Computed values

Formula, Symmetry, System, Functional, Work of adhesion at the interface with Ag(001) calculated with the r2SCAN functional [J/m^2], r2SCAN wetting ratio with Ag(001)
InGaAl₂N₄, Pmn2₁, "partner: Ag(001), face: (1 0 0)", DFT-r2SCAN, 0.96, 0.48